According to r²SCAN, magnesium silicon diphosphide in Pna21 has a net magnetization of 0.0 Bohr magnetons per atom. At the r²SCAN level, a neutral vacancy on the N sublattice in MoMn3N4 in P63/mmc shows a change in total cell magnetization due to one vacancy of 0.13 Bohr magnetons. At the r²SCAN level, Zn2Co6CN in P4/mmm shows a ρ_calc of 8.22 g/cm3, an energy above the convex hull of competing phases of 78 meV atom⁻¹, an E_coh of 4.34 eV per atom and a DOS at the Fermi level of 0.51 per eV per atom. At the r²SCAN level, Cr3Si5B in Cmcm shows a modulus of rigidity (G) of 180 GPa and a Young's modulus E of 421 GPa. According to r²SCAN, Si6N7 in P6/m has a ρ_calc of 2.39 g/cm3, an energy above the convex hull of competing phases of 197 meV atom⁻¹ and an E_coh of 5.74 eV per atom. According to r²SCAN, lithium bichromate in C2/c has a net magnetization of 0.0 Bohr magnetons per atom. According to r2SCAN+rVV10, Sc3ZrSi3Bi in Cmcm has an E_form of -0.8 eV per atom. According to r²SCAN, PtNi2Co in P4/mmm has a V/N of 12 A^3/atom. According to r²SCAN, the (0001) surface of GeSbTe2I in R-3m has a surface formation energy of 0.0 J/m2. At the r²SCAN level, the (01-15) surface of Sr2Ir5Ga2 in R-3m shows a surface formation energy of 1.6 J/m2. According to r²SCAN, TaRuO4 (112) in I41md has a surface formation energy of 1.6 J/m2. According to r²SCAN, Ga2Ni2Ge in P63/mmc has a ρ_calc of 7.57 g/cm3, an energy above the convex hull of competing phases of 119 meV atom⁻¹, an E_coh of 4.00 eV per atom and a DOS at the Fermi level of 0.30 per eV per atom. According to r²SCAN, Ir2Nb7B10 in Cmmm has a net magnetization of 0.0 Bohr magnetons per atom. According to r2SCAN+rVV10, InSe3 in P1 has a modulus of rigidity (G) of 9 GPa and a Young's modulus E of 24 GPa. According to r²SCAN, GdK3Br6 (101) in P21/c has a surface formation energy of 0.2 J/m2. According to rev-vdW-DF2, Sn2IrCa in Cmcm has a ρ_calc of 8.77 g/cm3, an energy above the convex hull of competing phases of -42 meV atom⁻¹ and a DOS at the Fermi level of 0.39 per eV per atom. At the r²SCAN level, the (311) surface of spinel ZnGa2O4 in Fd-3m (remark: may be polar) shows a surface formation energy of 1.6 J/m2. According to r²SCAN, Th4N5H (001) in P2/m has an ionization potential of 3.5 eV. At the r²SCAN level, Mg3TeO6 in R-3 shows a self-trapping energy E_ST for electrons of 0.49 eV, a depth of the electron polaron state below the conduction band minimum of 2.05 eV and an E_ST (electron localised on a metal or metalloid) of 0.49 eV. According to r2SCAN+rVV10, D03 W3Ta has a theoretical band-gap energy of 0.0 eV. At the r²SCAN level, Co8Ir15Zn9 in P-6m2 shows a ρ_calc of 15.39 g/cm3, an energy above the convex hull of competing phases of 32 meV atom⁻¹, an E_coh of 5.04 eV per atom and a DOS at the Fermi level of 0.47 per eV per atom. According to PBEsol, the (10-10) surface of Mg2Cu3Be in P63/mmc has a surface formation energy of 1.5 J/m2. At the HSE06 level, BiInO3 in R-3 shows a theoretical E_g^dir of 3.57 eV and a theoretical band gap with SOC of 3.16 eV. According to r²SCAN, titanium(IV) oxide in Pbca has a ρ_calc of 4.71 g/cm3, an energy above the convex hull of competing phases of 71 meV atom⁻¹ and an E_coh of 6.71 eV per atom. Experimentally, TiO2 (phase not stated) has a density of 4.1 g/cm³. Experimentally, TiO2 (rutile, P42/mnm) has a cohesive energy of 6.63 eV per atom. At the r2SCAN+D4 level, Li2TiN2 in P-3m1 shows a net magnetization of 0.0 Bohr magnetons per atom. According to HSE06, Si5O4N4 in Pmc21 has a theoretical E_g^dir of 6.56 eV. At the r²SCAN level, Zn23GaCr7TaN32 in Cm shows a ρ_calc of 5.84 g/cm3, an energy above the convex hull of competing phases of 8 meV atom⁻¹ and an E_coh of 3.79 eV per atom. At the vdW-DF-cx level, Ba5CuAs3 in P63/mcm shows an E_form of -0.9 eV per atom. At the r²SCAN level, Fe7Al in I4/mmm shows a bulk modulus B_0 of 170 GPa. At the r²SCAN level, Nb8Mn3O16 in Pmna shows a largest atom-resolved magnetic moment of 4.10 Bohr magnetons, a saturation magnetization of 0.48 T, a magnitude of the spin polarization at the Fermi level of 63 % and an energy advantage of parallel spin alignment over the best alternative arrangement of 7.1 meV per magnetic atom. According to HSE06, Tl6HgTcP8O16F16 in C2/m has a theoretical E_g^dir of 3.11 eV. According to r²SCAN, AlRbTe2 (110) in I4/mcm (against: water) has a semilocal ionisation potential IP = E_vac − E_V of 3.32 eV and an EA (semi-local DFT) of 1.04 eV.